Computed values

Compound & Symmetry & System & Functional & Remark & Isotropic ⁹¹Zr HFCC [MHz] \\
\hline
monoclinic ZrO2 & P21/c & Ta on Zr's site next to Y on Zr's site, charge -1, spin 1/2, about C1 symmetry, nucleus: Zr with 7 O at 2.01 to 2.31 Å, 3.93 Å from the atom with the most spin & DFT-HSE06 & hardly checked against measurements for such a metal; the isotropic part is numerically unsure by about 3 MHz; the isotropic part lacks core polarization & 3.82 \\
HfZrO4 & Pc & La on Hf's site, polar orthorhombic phase, Hf and Zr in alternate (001) planes, charge +1, spin 1, about C1 symmetry, nucleus: Zr with 7 O at 2.03 to 2.28 Å, 8.3 Å from the atom with the most spin & r2SCAN on HSE06 geometries & a lower, rearranged state exists; the defect's images may have set the spin's place; the isotropic part is numerically unsure by about 3 MHz; the isotropic part lacks core polarization; in a test radical the isotropic part was over 25% off the all-electron value & -5.92 \\
α-quartz SiO$_{2}$ & - & pair made of a zirconium-on-silicon substitution and lithium in an interstitial position, charge 0, spin 1/2, about C2 symmetry, nucleus: Zr with 4 O at 1.95 to 2.08 Å, part of the defect and with the most spin & DFT-HSE06 & hardly checked against measurements for such a metal; much of the isotropic part may be the PAW potential's error; the isotropic part is numerically unsure by about 3 MHz; the orbital term is left out, and may be large; the isotropic part lacks core polarization & -242 \\
monoclinic HfO$_{2}$ & P2$_{1}$/c & pair made of a zirconium-on-hafnium substitution and a vacancy on the oxygen sublattice, charge -1, spin 1/2, on the O site with 4 Hf at a mean 2.20 Å, about C1 symmetry, nucleus: Zr with 6 O at 2.12 to 2.28 Å, part of the defect and with the most spin & r2SCAN on HSE06 geometries & hardly checked against measurements for such a metal; much of the isotropic part may be the PAW potential's error; the isotropic part is numerically unsure by about 3 MHz; the orbital term is left out, and may be large; the isotropic part lacks core polarization; in a test radical the isotropic part was over 25% off the all-electron value & 30.8 \\